DFT results

According to MACE-MPA-0 (machine-learned potential), a neutral O vacancy (site 1 of 3) in K2SrTa2O7 [I4/mmm] (24-atom cell, from the pure elements) has a formation enthalpy of 5.8 eV.